Calculated properties

With PET-MAD-S 1.6+D3(BJ) (machine-learned potential), we obtain for SrIn$_2$S$_2$Se$_2$ in Cccm, #66 a V/N of 27.2 A^3/atom.